First-principles data

α-cristobalite SiO2(101) with 4.9 single silanols per nm², reaction O-MoCl2(OH)2* + H2O → O-MoCl(OH)3* + HCl (co-reactant's ligand exchange; following O-H* + MoCl5 → O-MoCl4* + HCl and then O-MoCl4* + H2O → O-MoCl3(OH)* + HCl and then O-MoCl3(OH)* + H2O → O-MoCl2(OH)2* + HCl; the grafted Mo is bonded to one O of the surface), 1.63 nm² cell by transition-state theory on ωB97M-V//r2SCAN+rVV10 with a CCSD(T) cluster correction (remark: r2SCAN+rVV10 missed its lab check on barriers; a lower path may exist; other bonds change too; the products lie above the transition state) → common logarithm of the barrier-crossing frequency per free site, in s⁻¹, from the gas at 1 Torr and 100 °C 0.2, common logarithm of the barrier-crossing frequency per free site, in s⁻¹, from the gas at 1 Torr and 200 °C 0.4, common logarithm of the barrier-crossing frequency per free site, in s⁻¹, from the gas at 1 Torr and 300 °C 0.5, common logarithm of the barrier-crossing frequency per free site, in s⁻¹, from the gas at 1 Torr and 400 °C 0.7, log10 of the surface reaction rate constant in s⁻¹, starting from the adsorbed state, at 100 °C 1.5, log10 of the surface reaction rate constant in s⁻¹, starting from the adsorbed state, at 200 °C 3.8
Si(001)-(2×1):H surface, apart from the reacting sites, reaction SiH3Cl(g) → SiH3* + Cl* (dissociative adsorption; SiH3 goes to the Ge atom and Cl to the Si atom) at the two atoms of one dimer (bare Si and bare Ge), in-plane supercell area 2.36 nm² by transition-state theory on rev-vdW-DF2//r2SCAN+rVV10 (remark: r2SCAN+rVV10 missed its lab check on barriers) → common logarithm of the barrier-crossing frequency per free site, in s⁻¹, from the gas at 1 Torr and 400 °C 2.4, common logarithm of the barrier-crossing frequency per free site, in s⁻¹, from the gas at 1 Torr and 600 °C 2.3, common logarithm of the barrier-crossing frequency per free site, in s⁻¹, from the gas at 1 Torr and 800 °C 2.3, common logarithm of the barrier-crossing frequency per free site, in s⁻¹, from the gas at 1 Torr and 1000 °C 2.3, log10 of the surface reaction rate constant in s⁻¹, starting from the adsorbed state, at 400 °C 9.9, log10 of the surface reaction rate constant in s⁻¹, starting from the adsorbed state, at 600 °C 10.4
Br/Si(100)-(2×1) with Br-Si-Si-Br dimers, etch step (*Si)2(*SiBr)SiBr + H2O(g) → (*Si)2SiBr(OH) + *SiHBr (H2O breaking the Si-Si dimer bond), A_cell = 1.18 nm² by transition-state theory on HSE06-D3(BJ)//r2SCAN+rVV10 with a ωB97M-V cluster correction (remark: r2SCAN+rVV10 missed its lab check on barriers) → log10 of the elementary-step rate per free surface site in s⁻¹ from the gas at p = 1 Torr and T = 25 °C -24.7, log10 of the elementary-step rate per free surface site in s⁻¹ from the gas at p = 1 Torr and T = 250 °C -13.2, log10 of the elementary-step rate per free surface site in s⁻¹ from the gas at p = 1 Torr and T = 600 °C -7.0, log10 k (k in s⁻¹, reaction from the adsorbed state, 25 °C) -19.2, log10 k (k in s⁻¹, reaction from the adsorbed state, 250 °C) -7.1
fluorinated monoclinic ZrO2(-111), with 18.0 F per nm², etch step *ZrF4 + HF(g) → *ZrF4-F + H (on 1 O) (HF splitting its H-F bond), at a site with one Zr that starts bonded to O at 1.97, O at 1.99, O at 2.24, F at 2.02, F at 2.07, F at 2.16 and F at 2.36 Å, 1.33 nm² cell by transition-state theory on r2SCAN+rVV10 (remark: not checked against measurements; the surface is metastable, as it has a lower form) → log10 of the elementary-step rate per free surface site in s⁻¹ from the gas at p = 1 Torr and T = 250 °C -1.6, log10 of the elementary-step rate per free surface site in s⁻¹ from the gas at p = 1 Torr and T = 600 °C -0.1, log10 k (k in s⁻¹, reaction from the adsorbed state, 25 °C) -6.6, log10 k (k in s⁻¹, reaction from the adsorbed state, 250 °C) 1.7, log10 k (k in s⁻¹, reaction from the adsorbed state, 600 °C) 6.1
β-Si3N4(0001) terminated with 6.0 NH2/nm² and 6.0 NH/nm², etch step (*N)2(*NH)Si(NH2) + H2O(g) → (*N)(*NH)Si(NH2)(OH) + *NH (H2O breaking the Si-N back bond (to *N)), 1.50 nm² slab cell by transition-state theory on ωB97M-V//r2SCAN+rVV10 with a CCSD(T) cluster correction (remark: r2SCAN+rVV10 missed its lab check on barriers; the saddle may be that of another motion) → log10 of the gas-surface reaction rate per open site in s⁻¹ at 1 Torr and 25 °C, gas phase as the initial state -33.4, log10 of the gas-surface reaction rate per open site in s⁻¹ at 1 Torr and 250 °C, gas phase as the initial state -18.6, log10 of the gas-surface reaction rate per open site in s⁻¹ at 1 Torr and 600 °C, gas phase as the initial state -10.6, log10 of the surface reaction rate constant in s⁻¹ at 25 °C, from the adsorbed state -29.2, log10 of the surface reaction rate constant in s⁻¹ at 250 °C, from the adsorbed state -11.8, log10 of the surface reaction rate constant in s⁻¹ at 600 °C, from the adsorbed state -2.6
(NH2 + H)/AlN(10-10) at a coverage of one NH2 on each surface Al and one H on each surface N, reaction N-AlMeCl* + H → N-AlCl(CH2)* + H2 (hydrogen abstraction by a radical; following N-H* + AlMe2Cl → N-AlMeCl* + CH4; the grafted Al is bonded to one N and one NH2 of the surface), A_cell = 0.93 nm² by transition-state theory on HSE06-D3(BJ)//r2SCAN+rVV10 (remark: not checked against measurements) → common logarithm of the reaction rate in s⁻¹ per open site under 1 Torr of reactant gas at 100 °C 2.9, common logarithm of the reaction rate in s⁻¹ per open site under 1 Torr of reactant gas at 200 °C 3.4, common logarithm of the reaction rate in s⁻¹ per open site under 1 Torr of reactant gas at 300 °C 3.7, common logarithm of the reaction rate in s⁻¹ per open site under 1 Torr of reactant gas at 400 °C 3.9
clean germanium (001) surface with a 2×1 reconstruction, reaction GeCl4(g) → GeCl3* + Cl* (dissociative adsorption; the two halves go to facing atoms of two dimer rows) at whichever two nearby dimer atoms give the lowest path (bare Ge and bare Ge), in-plane supercell area 2.56 nm² by transition-state theory on r2SCAN+rVV10 (remark: this method missed its lab check on barriers; a barrierless path may exist) → common logarithm of the barrier-crossing frequency per free site, in s⁻¹, from the gas at 1 Torr and 300 °C 3.2, common logarithm of the barrier-crossing frequency per free site, in s⁻¹, from the gas at 1 Torr and 400 °C 3.0, common logarithm of the barrier-crossing frequency per free site, in s⁻¹, from the gas at 1 Torr and 500 °C 2.8, log10 of the surface reaction rate constant in s⁻¹, starting from the adsorbed state, at 300 °C 10.5, log10 of the surface reaction rate constant in s⁻¹, starting from the adsorbed state, at 400 °C 10.8, log10 of the surface reaction rate constant in s⁻¹, starting from the adsorbed state, at 500 °C 11.0
LaF3(0001), ligand transfer F* + Si(CH3)4 → CH3* + SiF(CH3)3, which hands CH3 to a top La atom (originally bonded to 9 F), 1.33 nm² cell by transition-state theory on HSE06-D3(BJ)//r2SCAN+rVV10 (remark: r2SCAN+rVV10 missed its lab check on barriers) → log10 of the gas-surface reaction rate per open site in s⁻¹ at 1 Torr and 150 °C, gas phase as the initial state -18.2, log10 of the gas-surface reaction rate per open site in s⁻¹ at 1 Torr and 250 °C, gas phase as the initial state -14.6, log10 of the gas-surface reaction rate per open site in s⁻¹ at 1 Torr and 350 °C, gas phase as the initial state -12.1, log10 of the surface reaction rate constant in s⁻¹ at 150 °C, from the adsorbed state -13.2, log10 of the surface reaction rate constant in s⁻¹ at 250 °C, from the adsorbed state -8.4, log10 of the surface reaction rate constant in s⁻¹ at 350 °C, from the adsorbed state -5.1
H-covered GaN(0001)-2×2 with N adatoms, reaction GeH4(g) + H* → GeH3* + H2(g) (exchange with a surface group; the molecule's H atom bonds to the surface group's H atom, and the rest of the molecule stays on the surface) at a surface N adatom, 1.05 nm² cell by transition-state theory on rev-vdW-DF2//r2SCAN+rVV10 (remark: not checked against measurements) → common logarithm of the barrier-crossing frequency per free site, in s⁻¹, from the gas at 1 Torr and 700 °C -5.2, common logarithm of the barrier-crossing frequency per free site, in s⁻¹, from the gas at 1 Torr and 900 °C -3.8, common logarithm of the barrier-crossing frequency per free site, in s⁻¹, from the gas at 1 Torr and 1100 °C -2.7
clean germanium (001) surface with a 2×1 reconstruction, reaction AsH3(g) → AsH2* + H* (dissociative adsorption; AsH2 goes to the Ga atom and H to the Ge atom) at the two atoms of one dimer (bare Ge and bare Ga), in-plane supercell area 2.56 nm² by transition-state theory on r2SCAN+rVV10 (remark: this method missed its lab check on barriers; a higher saddle may lie on the way) → common logarithm of the barrier-crossing frequency per free site, in s⁻¹, from the gas at 1 Torr and 300 °C 2.5, common logarithm of the barrier-crossing frequency per free site, in s⁻¹, from the gas at 1 Torr and 400 °C 2.6, common logarithm of the barrier-crossing frequency per free site, in s⁻¹, from the gas at 1 Torr and 500 °C 2.6
amorphous Ta2O5 with 4.7 OH groups per square nanometer, reaction O-Hf(NEtMe)3* + H2O → O-Hf(NEtMe)2(OH)* + HNEtMe (co-reactant's ligand exchange; following O-H* + Hf(NEtMe)4 → O-Hf(NEtMe)3* + HNEtMe; the grafted Hf is bonded to one O and one OH of the surface), in-plane supercell area 1.27 nm² by transition-state theory on rev-vdW-DF2//r2SCAN+rVV10 (remark: r2SCAN+rVV10 missed its lab check on barriers; a barrierless path may exist; a higher saddle may lie on the way; one patch of a glass that a learned potential made) → common logarithm of the barrier-crossing frequency per free site, in s⁻¹, from the gas at 1 Torr and 100 °C 2.2, common logarithm of the barrier-crossing frequency per free site, in s⁻¹, from the gas at 1 Torr and 200 °C 2.0, common logarithm of the barrier-crossing frequency per free site, in s⁻¹, from the gas at 1 Torr and 300 °C 1.9, common logarithm of the barrier-crossing frequency per free site, in s⁻¹, from the gas at 1 Torr and 400 °C 1.9, log10 of the surface reaction rate constant in s⁻¹, starting from the adsorbed state, at 100 °C 2.8, log10 of the surface reaction rate constant in s⁻¹, starting from the adsorbed state, at 200 °C 4.8
clean GaAs(001) beta2(2x4), reaction H2S(g) → SH* + H* (dissociative adsorption; SH goes to the Ga atom and H to the As atom) at a threefold atom at the trench's edge and the dimer atom that it bears (bare Ga and bare As), in-plane supercell area 2.55 nm² by transition-state theory on HSE06-D3(BJ)//r2SCAN+rVV10 (remark: r2SCAN+rVV10 missed its lab check on barriers) → common logarithm of the barrier-crossing frequency per free site, in s⁻¹, from the gas at 1 Torr and 400 °C 2.9, common logarithm of the barrier-crossing frequency per free site, in s⁻¹, from the gas at 1 Torr and 550 °C 2.9, common logarithm of the barrier-crossing frequency per free site, in s⁻¹, from the gas at 1 Torr and 700 °C 2.9, log10 of the surface reaction rate constant in s⁻¹, starting from the adsorbed state, at 400 °C 7.2, log10 of the surface reaction rate constant in s⁻¹, starting from the adsorbed state, at 550 °C 8.2, log10 of the surface reaction rate constant in s⁻¹, starting from the adsorbed state, at 700 °C 9.0